Crystal	Space group	Case	Theory	ΔE vs. the undeformed cell [meV/atom]	Mean in-plane stress σ_∥ (positive = tensile) [GPa]
NbV	Cmmm	under biaxial strain of +1.2% in the (010) plane	MACE-MPA-0 (machine-learned potential)	2.640	2.069